DFT-HSE06 predicts that a Mn$_\text{Si}$ center in c-elemental silicon (charge -2, spin 5/2, about Td symmetry, nucleus: Si with 4 Si at 2.33 to 2.36 Å, 3.87 Å from the atom with the most spin, mean of 12 alike) (remark: rough, as it's sensitive to the k-mesh; the isotropic part lacks core polarization) has a principal ²⁹Si hyperfine value (smallest in size) of -3.70 MHz, a principal ²⁹Si hyperfine value (middle in size) of -3.84 MHz and a principal ²⁹Si hyperfine value (largest in size) of -4.94 MHz.